Simulation summary

Crystal, Space group, Theory, Result
tetragonal Sn2CuPtLa, No. 129, r2SCAN, density 9.51 g/cm³; cohesive energy 4.68 eV/atom; states at Fermi level 0.43 per eV per atom
"negatively charged NV center in diamond with back-site silicon, a strain of (+0.5%, +0.5%, 0%) and isotopic abundances of 0.555% ¹³C and 10% ²⁹Si", -, "PBE (216 sites) and PyCCE", contact coupling a of ¹³C at C1 126 MHz; nuclear memories per centre 0.287; Ramsey time T2* 3.41 µs; Hahn-echo time T2 1.77 ms